Computed values

According to SOGGA, Ni2Ge3O8 (space group #12) has a formation energy of -1.36 eV/atom.
According to mBEEF, NbCo (space group #51) has a calculated energy band gap of 0.00 eV.
At the optB86b-vdW level, IrCu (space group #129) shows an elastic stiffness constant C13 of 183.6 GPa, an elastic stiffness constant C33 of 242.9 GPa, an elastic stiffness constant C44 of 137.6 GPa, a Voigt-Reuss-Hill Poisson ratio ν_VRH of 0.296, a longitudinal sound speed in the polycrystalline material of 4.785 km s⁻¹ and a shear sound speed (polycrystalline) of 2.576 km s⁻¹.
At the PBEsol level, PdAuIn2 (space group P-3m1) shows an atomic volume of 20.8 Å^3/atom.